{"formula": "the aqueous cleavage of the In-O bond of In(OH)2(H2O)-OSi(OH)3 (a cluster model of a silicate of In) by acid hydrolysis with H3O⁺", "case": "3 further explicit waters, etchant at 1 mol/L, hydrolysis", "xc": "ωB97M-V/SMD//B3LYP-D4", "remark": "this method missed its lab check; includes the metal's uptake of water; the metal may hold too few waters; forms with a further bridge, which can be much lower, were left out", "electronic complexation energy (reactant complex minus separated reactants) [kJ mol⁻¹]": -140.8, "ΔE‡ for In–O cleavage relative to separated reactants [kJ mol⁻¹]": -98.6, "electronic energy ΔE of the product complex referenced to the free reactants [kJ mol⁻¹]": -108.4}
{"formula": "aqueous cleavage of the Ge-N bond of Ge(OH)3-NHGeH3 (a cluster model of germanium oxynitride) by HF2⁻", "case": "with 3 extra explicit water molecules and 1 M etchant, via an associative route", "xc": "ωB97M-V/SMD//B3LYP-D4", "remark": "this method missed its lab check", "electronic complexation energy (reactant complex minus separated reactants) [kJ mol⁻¹]": -66.3, "electronic energy of the Ge–F bond-forming first transition state with respect to the separated reactants [kJ mol⁻¹]": -60.4, "ΔE_elec of the first intermediate (adduct) vs. separated reactants [kJ mol⁻¹]": -106.2, "ΔE_el(TS2, Ge–F formation) vs. separated reactants [kJ mol⁻¹]": -77.6, "E_elec rel. to isolated reactants (2nd intermediate, adduct) [kJ mol⁻¹]": -111.1, "electronic energy of the third transition state (Ge–N bond breaking) with respect to the separated reactants [kJ mol⁻¹]": -71.3}
{"formula": "water-induced splitting of the Si–N linkage of Si(NH₂)₂(OH)-NH₂ (a molecular model of silicon nitride) in aqueous media", "case": "+3 explicit H2O, pure H2O, associative", "xc": "ωB97M-V/SMD//B3LYP-D4", "remark": "this method missed its lab check", "electronic complexation energy (reactant complex minus separated reactants) [kJ mol⁻¹]": -39.0, "electronic energy of the first transition state (Si–O bond formation with 2 hydrogen transfers) with respect to the isolated reactants [kJ mol⁻¹]": 10.7, "electronic energy of INT (adduct) relative to infinitely separated reactants [kJ mol⁻¹]": -72.9, "electronic energy of TS2 (Si-N bond cleavage) relative to the separated reactants [kJ mol⁻¹]": -59.2, "electronic energy ΔE of the product complex referenced to the free reactants [kJ mol⁻¹]": -115.5}
{"formula": "Si–H bond-breaking reaction of silicon with HF in aqueous media (cluster model: Si(SiH₃)₃–H)", "case": "3 additional explicit water molecules, 1 M etchant, direct pathway without adduct formation", "xc": "ωB97M-V/SMD//B3LYP-D4", "remark": "this method missed its lab check", "electronic complexation energy (reactant complex minus separated reactants) [kJ mol⁻¹]": -17.9, "electronic energy of the transition state relative to the separated reactants (Si-F forms, Si-H breaks and 4 H transfers) [kJ/mol]": 59.8, "electronic energy ΔE of the product complex referenced to the free reactants [kJ mol⁻¹]": -51.3}
{"formula": "Ge–Ge bond rupture on NH₂O⁻ attack in aqueous medium (germanium represented by the cluster Ge(GeH₃)(OH)₂–GeH₃)", "case": "with 3 extra explicit water molecules and 1 M etchant, via an associative route", "xc": "ωB97M-V/SMD//B3LYP-D4", "remark": "this method missed its lab check", "electronic complexation energy (reactant complex minus separated reactants) [kJ mol⁻¹]": -66.2, "ΔE_elec of the first intermediate (adduct) vs. separated reactants [kJ mol⁻¹]": -58.7, "electronic energy at the second saddle point (breaking Ge···Ge bond) with the separated reactants taken as zero [kJ mol⁻¹]": -10.7, "electronic energy of the post-cleavage intermediate Int2 (new ligand on the central atom) relative to the separated-reactant asymptote [kJ mol⁻¹]": -20.9, "electronic energy of the third saddle point (H transfer) relative to the separated-reactant limit [kJ mol⁻¹]": 23.3, "electronic energy ΔE of the product complex referenced to the free reactants [kJ mol⁻¹]": -59.2}
{"formula": "aqueous cleavage of the Ge-O bond of Ge(OH)3-OSiH3 (a cluster model of SiGe's oxide) by HF2⁻ with NH4⁺", "case": "3 more waters included explicitly, 1 mol dm⁻³ etchant with its components already associated, proceeds associatively", "xc": "ωB97M-V/SMD//B3LYP-D4", "remark": "this method missed its lab check", "electronic complexation energy (reactant complex minus separated reactants) [kJ mol⁻¹]": -54.5, "electronic energy of the Ge–F bond-forming first transition state with respect to the separated reactants [kJ mol⁻¹]": -35.3, "ΔE_elec of the first intermediate (adduct) vs. separated reactants [kJ mol⁻¹]": -61.8, "ΔE(TS2, H transfer) relative to separated reactants [kJ mol⁻¹]": -57.2, "E_elec rel. to isolated reactants (2nd intermediate, adduct) [kJ mol⁻¹]": -59.1, "electronic energy ΔE of the product complex referenced to the free reactants [kJ mol⁻¹]": -83.6}
{"formula": "cleavage of the Si–Si bond in the Si cluster model SiH(SiH₃)₂-SiH₃ by aqueous HF₂⁻", "case": "with 3 extra explicit water molecules and 1 M etchant, via an associative route", "xc": "ωB97M-V/SMD//B3LYP-D4", "remark": "this method missed its lab check", "electronic complexation energy (reactant complex minus separated reactants) [kJ mol⁻¹]": -21.0, "electronic energy of the first transition state (Si–F bond formation with 2 hydrogen transfers) with respect to the isolated reactants [kJ mol⁻¹]": 16.5, "electronic energy of INT (adduct) relative to infinitely separated reactants [kJ mol⁻¹]": 10.1, "electronic energy of the second transition state relative to the separated reactants (Si-Si breaks and H transfer) [kJ/mol]": 65.9, "electronic energy ΔE of the product complex referenced to the free reactants [kJ mol⁻¹]": -105.8}
{"formula": "cleavage of the Si–O bond by aqueous OH⁻ in the Si(OH)₃-OSi(OH)₃ cluster model of SiO₂", "case": "1 further explicit water, etchant at 1 mol/L, associative path", "xc": "ωB97M-V/SMD//B3LYP-D4", "remark": "this method missed its lab check; with so few waters the separated reactants lie too high, so the etchant seems too reactive", "electronic complexation energy (reactant complex minus separated reactants) [kJ mol⁻¹]": -117.7, "electronic energy of the Si–O bond-forming first transition state with respect to the separated reactants [kJ mol⁻¹]": -70.7, "electronic energy of INT (adduct) relative to infinitely separated reactants [kJ mol⁻¹]": -104.9, "electronic energy of TS2 (Si-O bond cleavage) relative to the separated reactants [kJ mol⁻¹]": -74.4, "electronic energy ΔE of the product complex referenced to the free reactants [kJ mol⁻¹]": -103.0}
{"formula": "cleavage of the Si–O bond by aqueous OH⁻ in the SiF₃-OSiH₃ cluster model of SiO₂", "case": "with 3 extra explicit water molecules and 1 M etchant, via an associative route", "xc": "ωB97M-V/SMD//B3LYP-D4", "remark": "this method missed its lab check", "electronic complexation energy (reactant complex minus separated reactants) [kJ mol⁻¹]": -22.4, "ΔE_elec of the first intermediate (adduct) vs. separated reactants [kJ mol⁻¹]": -154.8, "ΔE_el(TS2, Si–O formation) vs. separated reactants [kJ mol⁻¹]": -127.3, "E_elec rel. to isolated reactants (2nd intermediate, adduct) [kJ mol⁻¹]": -138.7, "relative electronic energy of TS3 (transfer of 2 H, separated reactants = 0) [kJ mol⁻¹]": -94.1, "electronic energy of adduct INT3 minus the sum of the electronic energies of the isolated reactants [kJ mol⁻¹]": -117.8}
{"formula": "cleavage of the Si–O bond of Si(CH₃)(OH)₂–OSiH₃, a molecular model of a low-κ organosilicate dielectric, by HF together with H₃PO₄ in water", "case": "3 more waters included explicitly, 1 mol dm⁻³ etchant with its components already associated, proceeds associatively", "xc": "ωB97M-V/SMD//B3LYP-D4", "remark": "this method missed its lab check", "electronic complexation energy (reactant complex minus separated reactants) [kJ mol⁻¹]": -38.5, "electronic energy of the first saddle point (Si–F bond making with H transfer) relative to the separated-reactant asymptote [kJ mol⁻¹]": -0.9, "ΔE_elec of the first intermediate (adduct) vs. separated reactants [kJ mol⁻¹]": -18.4, "ΔE(TS2, H transfer) relative to separated reactants [kJ mol⁻¹]": -12.1, "E_elec rel. to isolated reactants (2nd intermediate, adduct) [kJ mol⁻¹]": -22.8, "electronic energy of the third transition state (Si–O bond breaking) with respect to the separated reactants [kJ mol⁻¹]": -20.3}
{"formula": "low-k OSG Si-O scission by F⁻(aq) with NH₄⁺(aq) (cluster model Si(CH₃)₃-OSiH₃)", "case": "3 more waters included explicitly, 1 mol dm⁻³ etchant with its components already associated, proceeds associatively", "xc": "ωB97M-V/SMD//B3LYP-D4", "remark": "this method missed its lab check", "electronic complexation energy (reactant complex minus separated reactants) [kJ mol⁻¹]": -29.4, "electronic energy of the Si–F bond-forming first transition state with respect to the separated reactants [kJ mol⁻¹]": 17.0, "electronic energy of INT (adduct) relative to infinitely separated reactants [kJ mol⁻¹]": 9.4, "electronic energy of TS2 (Si-O bond cleavage) relative to the separated reactants [kJ mol⁻¹]": 19.8, "electronic energy ΔE of the product complex referenced to the free reactants [kJ mol⁻¹]": -3.7}
{"formula": "the aqueous cleavage of the Si-O bond of SiF3-OB(OH)2 (a cluster model of borosilicate glass) by F⁻", "case": "3 further explicit waters, etchant at 1 mol/L, associative path", "xc": "ωB97M-V/SMD//B3LYP-D4", "remark": "this method missed its lab check", "electronic complexation energy (reactant complex minus separated reactants) [kJ mol⁻¹]": -54.8, "ΔE_elec of the first intermediate (adduct) vs. separated reactants [kJ mol⁻¹]": -115.2, "ΔE_el(TS2, Si–O formation) vs. separated reactants [kJ mol⁻¹]": -93.2, "E_elec rel. to isolated reactants (2nd intermediate, adduct) [kJ mol⁻¹]": -122.1, "relative electronic energy of TS3 (transfer of 3 H, separated reactants = 0) [kJ mol⁻¹]": -80.6, "electronic energy of adduct INT3 minus the sum of the electronic energies of the isolated reactants [kJ mol⁻¹]": -108.8}
{"formula": "aqueous cleavage of the Si-N bond of Si(OH)3-NHSiH3 (a cluster model of silicon nitride) by H2O2 (keeping its O-O bond)", "case": "with 3 extra explicit water molecules and 1 M etchant, via an associative route", "xc": "ωB97M-V/SMD//B3LYP-D4", "remark": "this method missed its lab check", "electronic complexation energy (reactant complex minus separated reactants) [kJ mol⁻¹]": -43.4, "electronic energy of the first saddle point (Si–O bond making with H transfer) relative to the separated-reactant asymptote [kJ mol⁻¹]": 16.0, "ΔE_elec of the first intermediate (adduct) vs. separated reactants [kJ mol⁻¹]": 15.0, "ΔE(TS2, H transfer) relative to separated reactants [kJ mol⁻¹]": 15.5, "E_elec rel. to isolated reactants (2nd intermediate, adduct) [kJ mol⁻¹]": -49.3, "electronic energy of the third transition state (Si–N bond breaking) with respect to the separated reactants [kJ mol⁻¹]": -23.8}
{"formula": "Zn–O scission by HF₂⁻(aq) in a cluster model of In, Ga, Zn or Sn oxide such as IGZO or ITO (Zn(OH)(H₂O)₂–OZn(OH)(H₂O)₂)", "case": "3 additional explicit H₂O, etchant at 1 mol L⁻¹, path starting with binding of the new group at the metal center", "xc": "ωB97M-V/SMD//B3LYP-D4", "remark": "this method missed its lab check; includes the metal's uptake of water; the metal may hold too few waters; forms with a further bridge, which can be much lower, were left out", "electronic complexation energy (reactant complex minus separated reactants) [kJ mol⁻¹]": -110.7, "electronic energy of the Zn–F bond-forming first transition state with respect to the separated reactants [kJ mol⁻¹]": -95.6, "electronic energy of the pre-cleavage intermediate bearing a new non-water ligand on the metal, referenced to the free reactants [kJ mol⁻¹]": -126.1, "electronic energy of the second transition state relative to the separated reactants (Zn-O forms and Zn-O breaks) [kJ/mol]": -78.5, "electronic energy ΔE of the product complex referenced to the free reactants [kJ mol⁻¹]": -103.9}
{"formula": "HF-mediated Ga–N bond scission in the GaN model cluster Ga(OH)₂(H₂O)-NH₂ in water", "case": "3 additional explicit H₂O, etchant at 1 mol L⁻¹, path starting with binding of the new group at the metal center", "xc": "ωB97M-V/SMD//B3LYP-D4", "remark": "this method missed its lab check; includes the metal's uptake of water; the metal may hold too few waters", "electronic complexation energy (reactant complex minus separated reactants) [kJ mol⁻¹]": -47.4, "electronic energy of the first transition state (Ga–F bond formation with 3 hydrogen transfers) with respect to the isolated reactants [kJ mol⁻¹]": -37.7, "electronic energy of the pre-cleavage intermediate bearing a new non-water ligand on the metal, referenced to the free reactants [kJ mol⁻¹]": -75.0, "electronic energy of TS2 (Ga-N bond cleavage) relative to the separated reactants [kJ mol⁻¹]": -29.2, "electronic energy ΔE of the product complex referenced to the free reactants [kJ mol⁻¹]": -79.0}
{"formula": "the aqueous cleavage of the B-N bond of B(OH)2-NHB(NH2)2 (a cluster model of boron nitride) by HF with H3O⁺", "case": "3 further explicit waters, etchant at 1 mol/L, its parts already together, associative path", "xc": "ωB97M-V/SMD//B3LYP-D4", "remark": "this method missed its lab check", "electronic complexation energy (reactant complex minus separated reactants) [kJ mol⁻¹]": -90.7, "electronic energy of the first saddle point (B–F bond making with H transfer) relative to the separated-reactant asymptote [kJ mol⁻¹]": -64.6, "ΔE_elec of the first intermediate (adduct) vs. separated reactants [kJ mol⁻¹]": -83.6, "ΔE(TS2, H transfer) relative to separated reactants [kJ mol⁻¹]": -66.0, "E_elec rel. to isolated reactants (2nd intermediate, adduct) [kJ mol⁻¹]": -107.7, "electronic energy of the third transition state (B–N bond breaking) with respect to the separated reactants [kJ mol⁻¹]": -101.6}